formula  symmetry  system  method  remark  result
SiClF3 adsorbed on Si-terminated tetragonal WSi2(112)  -  -  r2SCAN+rVV10//rev-vdW-DF2  the same calculation in rev-vdW-DF2 missed its lab check  adsorption energy E_ads (negative = bound) -0.31 eV; formation energy relative to HF(g), SiH4(g), HCl(g) and H2(g) -5.29 eV
orthorhombic dinickel silicide (Ni2Si)  Pnma, #62  vacancies created by randomly removing Si atoms, 9% of Si sites, equivalent to 3.1 per 100 total lattice sites  LDA on PBEsol geometries  -  electronic density of states at the Fermi energy, N(E_F) 0.35 states/(eV atom)
clean ruthenium (0001) surface  -  reaction Mo(PhEt)2 → C16H19Mo* + H* (by C-H scission; Mo(PhEt)2 = bis(ethylbenzene)molybdenum), 1.01 nm² periodic slab, gas held at 10 Pa  transition-state theory on rev-vdW-DF2//r2SCAN+rVV10  this method missed its lab check on sticking probabilities; a structure isn't fully relaxed; crowded by its periodic images  log10 γ (γ = reaction probability per collision) at 250 °C 0.0
reaction Al(CH3)3(g) + 1/3 [CuCl]3(g) → Cu(s) + Al(CH3)2Cl(g) + CH3(g)  -  -  rev-vdW-DF2  this method missed its lab check, putting depositions too far uphill  reaction energy from total electronic energies 0.36 eV; Δ_rG at 200 °C, p_i = 1 bar for every gas -0.12 eV; Δ_rG at 300 °C, p_i = 1 bar for every gas -0.21 eV; Δ_rG at 400 °C, p_i = 1 bar for every gas -0.30 eV
F/Si(100)-(2×1) with F-Si-Si-F dimers  -  etch step (*Si)SiF3 + H2O(g) → *SiH + SiF3(OH)(g) (H2O breaking the last Si-Si back bond; once the site has reacted with 2 F2), 1.18 nm² slab model  r2SCAN+rVV10  may include the relief of strain in an etched pit  ΔE_ZPE (separated reactants → separated products) -0.02 eV
H/Si(001)-(2×1)  -  reaction H* + H* → H2(g) (recombinative desorption) at neighbouring atoms of two dimers in one row (Si-H and Sn-H), lateral cell area of 2.36 nm²  RPBE//r2SCAN+rVV10  r2SCAN+rVV10 missed its lab check on barriers  activation energy 1.38 eV; barrier for the back reaction of the adsorbed products 0.13 eV; overall reaction barrier, maximum energy rise from any state to a subsequent state, including product desorption 1.38 eV
cyclo-[CH(SiI2)CHCHCHCH] on Si-terminated Mo3Si(110)  -  -  rev-vdW-DF2  -  nearest-neighbour I_ads–Mo_surf distance 3.09 Å; nearest-neighbour Si_ads–Mo_surf distance 2.47 Å; shortest silicon-silicon bond from adsorbate to surface 2.93 Å; nearest-neighbour C_ads–Mo_surf distance 2.22 Å; nearest-neighbour C_ads–Si_surf distance 1.95 Å; d_max(I-Si) within the adsorbate 2.73 Å
attack by the O atom of aqueous NH2OH on HfO2 (modeled by the Hf(OH)3-OHf(OH)3 cluster) with rupture of the Hf–O bond  -  with 3 extra explicit water molecules and 1 M etchant, route where the new group first attaches to the metal  ωB97M-V/SMD//B3LYP-D4  this method missed its lab check; the metal has fewer neighbors than in many solids, so may react far more easily than its film; the metal may hold too few waters; ωB97M-V's barriers on metals are below measured ones; forms with a further bridge, which can be much lower, were left out  largest free energy barrier at 25 °C measured from the reactants or any preceding on- or off-pathway minimum 77.7 kJ mol⁻¹; log10 of the reaction rate per bond in 1/s from the Eyring equation at 25 °C with 1 M etchant -0.8
Sb-doped layered hexagonal AlN (16.7% of cation sites, layers held flat)  -  zero stress, one Al40Sb8N48 special quasirandom structure (SQS)  HSE06 on r2SCAN+rVV10 geometries  not checked against measurements  ΔE vs. wurtzite (B4) 270.9 meV per formula unit
monoclinic hafnium(IV) oxide  P21/c, #14  pair made of an O vacancy and a substitutional Sn impurity at the Hf site (V_O–Sn_Hf), charge +1, spin 1/2, on the O site with 3 Hf at a mean 2.08 Å, about C1 symmetry, nucleus: O with 4 Hf at 2.10 to 2.34 Å, 4.15 Å from the atom with the most spin  HSE06 hybrid DFT  this charge is never the stable one  ¹⁷O HFC principal value A_ii (lowest in magnitude) -5.68 MHz; ¹⁷O HFC principal value A_ii (second largest in magnitude) -5.73 MHz; principal component of A(¹⁷O) with the largest absolute value -12.3 MHz; A_iso^core(¹⁷O) 1.55 MHz
wz-Al0.67Sc0.33N:Mg,Hf with 8.33% Mg and 8.33% Hf as percentages of all cation sites  -  unstressed, one Al24Sc16Hf4Mg4N48 SQS, uniform polarity inversion across the flat-layer hexagonal state  r2SCAN+rVV10  this method missed its lab check; real films switch at far lower fields  intrinsic coercive field from the maximum slope of the switching path, forward 5.3 MV/cm; backward intrinsic coercive field (maximum-slope estimate from the switching path) 3.4 MV/cm
a-InGaZnO (In:Ga:Zn = 3:1:1)  -  In atom (neighbours O at 2.09, 2.10, 2.17, 2.20, 2.23 and 2.31 Å; nearest metal In at 3.14 Å), non-defective cell, melt-quench realization 3  r2SCAN ΔSCF  not checked against measurements; a learned potential made the glass  ΔBE(In 3d) relative to the In mean in the defect-free film -0.28 eV
gas-phase dissociative ionization e⁻ + Ta(NtBu)F → Ta(NtBu) + F⁺ + 2 e⁻  -  -  r2SCAN-D4//ωB97X-D3(BJ)  not checked against measurements  thermochemical threshold E_th(0 K) 23.92 eV
a single Co adatom at a B step (with a triangular microfacet) of Al(111)  -  -  r2SCAN+rVV10  the adatom is metastable, as it's lower once it enters or rearranges the surface  adsorption energy difference between the foot of the step and the terrace (step minus terrace, negative if the step is favored) -1.189 eV
non-crystalline Al2O3 carrying 7.2 OH per nm² of surface  -  N atom (bonded to 2 C and Si, and to Al of the surface) of intact adsorbed SiMe3(NMe2), surface coverage 0.90 nm⁻²  HSE06 ΔSCF on r2SCAN+rVV10 geometries  its lab check passed, but had no case like this; one small patch, and a learned potential made the glass; the surface is metastable, as it has a lower form  binding energy E_b of the nitrogen 1s level with respect to the vacuum level of the surface without adsorbates (calibrated to one measured line) 405.00 eV
CH3Cl adsorbed on Ir(111)  -  -  rev-vdW-DF2  -  nearest-neighbour Cl_ads–Ir_surf distance 2.49 Å; d_max(C-H) within the adsorbate 1.10 Å; adsorbate C–Cl bond length 1.81 Å